Task: estimate the r2SCAN meta-GGA result for the (01-11) trigonal Y2O2S surface (top layer O, then Y, from the bulk band edges).
Answer: ionization energy 5.63 eV

Q: What does r2SCAN+rVV10 give for the (110) Na2Te surface (Fm-3m, No. 225) (top layer a half-occupied layer of Na2Te, then Na2Te)?
A: The E − E_VBM of occupied surface states is 0.25 eV and the mean in-plane tensile surface stress is 0.1 N/m.

Q: What does HSE06 hybrid DFT give for the F(O) defect in Bi2BaB4O10 (P21/c, No. 14) (crystallographic site 4e, x/a = 0.44, y/b = 0.12, z/c = 0.41)?
A: The (+/0) donor level above the valence band is 3.79 eV, the (+/0) donor level below the conduction band is 0.91 eV, the (0/-) acceptor level above the valence band is 3.93 eV and the (0/-) acceptor level below the conduction band is 0.77 eV.

Q: What does r2SCAN meta-GGA give for the (100) Co3Fe surface (P4/mmm, No. 123) (top layer 2 Co, then FeCo)?
A: The electron work function is 4.51 eV.

Q: What does r2SCAN+rVV10 give for the (1-10) CuP15 surface (P-1, No. 2) (top layer 2 P, then P)?
A: The outward relaxation of surface P atoms relative to the slab center is 0.07 angstrom.

Q: What does r2SCAN meta-GGA give for the (110) surface of CuGaSnS4 (I-4) (ending in half a plane of GaS2 over CuSnS2)?
A: The mean in-plane tensile surface stress is 0.5 N/m.

Q: What does r2SCAN meta-GGA give for the (001) surface of MgWO4 (P2/c) (ending in O over O and MgW, from the bulk band edges)?
A: The ionization energy is 7.90 eV.

Q: What does r2SCAN meta-GGA give for the (010) TiHfO4 surface (Cmmm, No. 65) (top layer O, then HfTiO2, from the bulk band edges)?
A: The EA is 4.92 eV.

Q: What does r2SCAN meta-GGA give for the (0001) CrTi3C2As2 surface (P3m1, No. 156) (top layer As, then Ti)?
A: The electron work function is 5.36 eV.

Task: estimate the r2SCAN meta-GGA result for the (10-11) C40 CrSi2 surface (top layer 2 Si, then Si, from the bulk band edges).
Answer: EA 4.27 eV

Q: What does r2SCAN with HSE06 band edges give for Mg vacancy in CaMg3GeN4 (Cm) (site 2a at 0.79 0 0.15)?
A: The number of unpaired electrons in the -1 charge state is 1 and the number of unpaired electrons in the -2 charge state is 0.00.

Q: What does r2SCAN with HSE06 band edges give for the As(Si) defect in rhombohedral Ca3SiO5 (3a (0, 0, 0.44), allowed μi giving the lowest defect ΔHf) (remark: The perfect crystal gains by a distortion that a defect or a carrier set off in another calculation, so it is probably unstable at 0 K, and these numbers are for the undistorted form)?
A: The defect formation energy at the valence band maximum (q = +1) is -1.90 eV, the defect formation energy at the valence band maximum (q = 0) is 1.66 eV, the defect formation energy at the valence band maximum (q = -1) is 4.11 eV, the defect formation energy at the valence band maximum (q = -2) is 8.49 eV and the defect formation energy at the valence band maximum (q = -3) is 12.90 eV.

Task: estimate the r2SCAN meta-GGA result for the (110) SnNi4Zr surface (F-43m, No. 216) (top layer a half-occupied layer of Ni, then ZrNi2Sn).
Answer: electron work function 4.28 eV

Q: What does r2SCAN with HSE06 band edges give for the V(Ti) defect in TiCuNaS3 (Pnma, No. 62) (under the most favorable growth conditions for the defect) (remark: further charges may be stable)?
A: The defect formation energy at the valence band maximum (q = 0) is 1.75 eV, the defect formation energy at the valence band maximum (q = -1) is 2.18 eV and the defect formation energy at the valence band maximum (q = -2) is 2.40 eV.

Q: What does r2SCAN meta-GGA give for a random solid solution of Ba2Y0.75Tm0.25RuO6 (Fm-3m, No. 225)?
A: The average absolute on-site spin moment within ruthenium atomic spheres, with 4f moments left out is 1.56 μB and the average absolute on-site spin moment within oxygen atomic spheres, with 4f moments left out is 0.11 μB.

Task: estimate the r2SCAN with HSE06 band edges result for the Al(Zr) defect in ZrGe2O6 (C2/c, No. 15).
Answer: ZPL energy for electron capture by the 0 charge state 4.44 eV, Franck-Condon shift dFC for capture of an electron by a center of charge 0 1.40 eV, mean phonon energy of the q → q − 1 electron-capture transition with q = 0 63 meV, Huang–Rhys factor S (lower bound, electron capture, q = 0) 22.2, classical barrier for nonradiative electron capture in the 0 charge state 1.65 eV and luminescence band maximum for radiative capture of an electron by the defect with charge 0 3.04 eV

Q: What does r2SCAN+rVV10 with HSE06 band edges give for the N(Te) defect in Sb2Te3 (C2/m, No. 12) (lattice site 4i, frac. coords [0.36, 0, 0.5]) (remark: further charges may be stable)?
A: The (+/-) transition level above the valence band is 0.01 eV and the (+/-) transition level below the conduction band is 0.51 eV.

Q: What does r2SCAN+rVV10 with HSE06 band edges give for Co on Cd's site in Ag2CdSiTe4 (I-42m)?
A: The emission linewidth at room temperature for hole capture by the -1 charge state is 0.20 eV.

Q: What does r2SCAN with HSE06 band edges give for the Cl(O) defect in monoclinic wolframite NbScO4 (Wyckoff position 4g (0.24, 0.11, 0.59))?
A: The ZPL for capture of a valence-band hole (initial charge state 0) is 4.11 eV, the lattice relaxation energy for hole capture by the 0 charge state is 0.81 eV, the average phonon energy for hole capture in charge state 0 is 77 meV, the lower limit of the Huang-Rhys parameter for hole capture at q = 0 is 10.5, the classical activation barrier to radiationless hole capture at a centre of charge 0 is 3.35 eV and the free-to-bound emission peak (radiative hole capture, initial q = 0) is 3.30 eV.

Task: estimate the r2SCAN+rVV10 with HSE06 band edges result for the V(Cd) defect in In4CdAs4S (R3m, No. 160) (under the most favorable growth conditions for the defect).
Answer: defect formation energy at the valence band maximum (q = 0) 2.27 eV, defect formation energy at the valence band maximum (q = -1) 2.30 eV and defect formation energy at the valence band maximum (q = -2) 2.45 eV

Task: estimate the r2SCAN with HSE06 band edges result for Cl on O's site in BaLu2O4 (Pnma) (site 4c at 0.29 0.25 0.85).
Answer: (+/0) donor level above the valence band 4.67 eV and (+/0) donor level below the conduction band 0.03 eV

Task: estimate the r2SCAN with HSE06 band edges result for the Co(Ta) defect in M-TaTbO4 (under the most favorable growth conditions for the defect).
Answer: defect formation energy at the valence band maximum (q = -3) 9.97 eV and defect formation energy at the valence band maximum (q = -4) 15.76 eV

Task: estimate the r2SCAN meta-GGA result for a neutral Y vacancy in YRu4Sn6 (I-42m) (Y-rich).
Answer: formation enthalpy 4.24 eV

Q: What does r2SCAN with HSE06 band edges give for the Al(Mg) defect in ZnMgS2 (P-4m2, No. 115) (under the most favorable growth conditions for the defect)?
A: The defect formation energy at the valence band maximum (q = +1) is -2.52 eV, the defect formation energy at the valence band maximum (q = 0) is 1.23 eV and the defect formation energy at the valence band maximum (q = -1) is 5.17 eV.

Q: What does HSE06 hybrid DFT give for the V(Ga) defect in wurtzite GaN (P63mc, No. 186)?
A: The (0/-) acceptor level above the valence band is 1.55 eV, the (0/-) acceptor level below the conduction band is 1.65 eV, the (-/2-) double acceptor level above the valence band is 1.91 eV, the (-/2-) double acceptor level below the conduction band is 1.29 eV, the (2-/3-) triple acceptor level above the valence band is 2.19 eV and the (2-/3-) triple acceptor level below the conduction band is 1.00 eV.

Task: estimate the r2SCAN meta-GGA result for the (100) SrLaO4 surface (Cm, No. 8) (top layer O, then O, O and La, from the bulk band edges).
Answer: EA 5.54 eV

Q: What does r2SCAN meta-GGA give for the V(As)^0 defect in Be2Ge2As3P (C2, No. 5) (4c position, (x, y, z) = (0.25, 0.24, 0.22), arsenic-rich environment)?
A: The formation enthalpy is 2.64 eV.

Q: What does r2SCAN meta-GGA give for a dilute Ga solute in V5Si3 (P63/mcm) (remark: it replaces Si; with a chemical potential of -0.92 eV for the replaced atom)?
A: The solution energy referenced to the solute's elemental chemical potential is 0.10 eV.

Q: What does r2SCAN with HSE06 band edges give for the Co(Ga) defect in huntite-type NdGa3B4O12?
A: The full width at half maximum of the emission band at room temperature for electron capture at charge +1 is 0.70 eV.

Q: What does r2SCAN with HSE06 band edges give for Si on N's site in alpha-SrCN2 (Pnma) (site 4c at 0.42 0.25 0.32, in the growth that favours it most) (remark: further charges may be stable)?
A: The defect formation energy at the valence band maximum (q = +1) is 2.70 eV, the defect formation energy at the valence band maximum (q = 0) is 4.33 eV and the defect formation energy at the valence band maximum (q = -1) is 6.81 eV.

Q: What does r2SCAN meta-GGA give for the (100) PtFe2Ba3O9 surface (C2/m, No. 12) (top layer a half-occupied layer of Fe, then Fe and Ba2O6 and, on the other side, top layer 0.5 Fe (out of 2 Fe), then Ba2O6)?
A: The surface energy averaged over both terminations is 1.07 J m-2 and the directionally averaged mean tensile surface stress f is -1.4 N/m.

Task: estimate the r2SCAN meta-GGA result for stannite CoCu2SiS4.
Answer: theoretical band gap 0.55 eV